Computed values

formula & system & functional & remark & thermochemical threshold Eth(0 K) [eV] \\
\hline
gas-phase dissociative electron attachment e⁻ + Ir(iPr-amd)(CO)2 → Ir(CO)2⁻ + iPr-amd & iPr-amd: N,N'-diisopropylacetamidinato & PBE0-D3(BJ)//ωB97X-D3(BJ) & not checked against measurements & 2.46 \\
the gas-phase ion-pair formation e⁻ + TiHCl → TiH⁺ + Cl⁻ + e⁻ & - & CCSD(T)//ωB97X-D3(BJ) & not checked against measurements & 8.05 \\
gas-phase dissociative electron attachment e⁻ + InH3(NMe3) → InH2(NMe3)⁻ + H & - & r2SCAN-D4//ωB97X-D3(BJ) & not checked against measurements & 2.24 \\
the gas-phase ion-pair formation e⁻ + GaMe2(StBu) → GaMe2⁺ + StBu⁻ + e⁻ & - & r2SCAN-D4//ωB97X-D3(BJ) & not checked against measurements & 7.57 \\
gas-phase ion-pair formation e⁻ + GeCl2(NEt2) → GeCl2⁻ + NEt2⁺ (rearranged) + e⁻ & - & r2SCAN-D4//ωB97X-D3(BJ) & not checked against measurements & 4.96 \\
gas-phase ion-pair dissociation e⁻ + HNO → NO⁺ + H⁻ + e⁻ & - & B2GP-PLYP-D3(BJ)//ωB97X-D3(BJ) & not checked against measurements & 10.66 \\
dissociative attachment of a free electron to TiH₂F (gas phase, products TiH₂⁻ and F) & - & ωB97M-V//ωB97X-D3(BJ) & not checked against measurements; an electronic state is unsure; a ground state's spin is unsure & 5.71 \\
dissociative attachment of a free electron to AsFCl (gas phase, products AsF⁻ and Cl) & - & B2GP-PLYP-D3(BJ)//ωB97X-D3(BJ) & not checked against measurements & 2.29 \\